DFT results

H-Ge(100) surface (2×1, 1 H on each dimer atom), etch step (*Ge)2(*GeH)GeH + HF(g) → (*Ge)2(*GeH)GeF + H2(g) (HF replacing H), periodic slab with a lateral area of 1.28 nm² / RPBE//r²SCAN+rVV10 (remark: r2SCAN+rVV10 missed its lab check on barriers) / activation energy from the adsorbed state 1.38 eV / ΔE‡ measured from the separated reactants 1.40 eV / reverse barrier height measured from the adsorbed product state 1.70 eV
α-alumina, oxygen divacancy (V_O–V_O), ground-state configuration in each charge state / HSE06 (remark: not checked against measurements) / (+/2+) double donor level above the valence band 3.75 eV / rate of change with pressure of ET − EV for the (+2/+1) level -20 meV/GPa / pressure coefficient of EC − ε(+2/+1) 71 meV/GPa